Calculated properties

At the PBEsol level, the band of the antisymmetric C-H stretch of CH3 bonded to N (the 3rd highest in wavenumber of 3 such; one mode per cell) at the reacting site before the step O-H* + (O)2Hf(NEtMe)2* → (O)3Hf(NEtMe)* + HNEtMe (earlier: Hf(NEtMe)4 binds at O-H and loses NEtMe as HNEtMe, then the grafted group loses NEtMe as HNEtMe to another O-H) on amorphous SiO₂ surface carrying 4.1 × 10¹⁴ OH/cm² (cell area 1.5 nm²) (remark: such values missed their lab check in r2SCAN+rVV10; one small patch, and a learned potential made the glass) shows a harm. freq. of 2917 1/cm.